Simulation summary

compound	space group	functional	result
Ca2Fe2TaN5	Cmc21	r2SCAN meta-GGA	volume 14 Å³ per atom
CoZnPF	P21/c	r²SCAN+rVV10	density 6.07 g/cm³; energy above competing phases 52 meV/atom; cohesive energy 3.97 eV/atom; states at Fermi level 0.19 per eV per atom